{"compound": "ordered Hf₀.₅Ti₀.₅AsBr", "system": "2D slab, isotropic in-plane strain of +4%", "method": "LAK", "remark": "doubtful", "electron affinity [eV]": 3.92}
{"compound": "PbTiO3", "system": "sheet", "method": "PBEsol", "electron affinity [eV]": 1.98}
{"compound": "SnMgO₂", "system": "2D slab, +1.5% uniaxial strain along the shortest lattice vector", "method": "r2SCAN", "remark": "doubtful", "electron affinity [eV]": 0.90}
{"compound": "HfPt3Se8", "system": "sheet, +2.4% biaxial strain in its plane", "method": "optB86b-vdW", "electron affinity [eV]": 4.85}